{"formula": "CaZnAl", "sg": "C2/m", "xc": "r²SCAN+rVV10", "density of states within about 0.4 eV of the Fermi level [states/eV per atom]": 0.426}
{"formula": "GaAl2N2As", "sg": "P1", "xc": "TM", "density of states within about 0.4 eV of the Fermi level [states/eV per atom]": 0.057}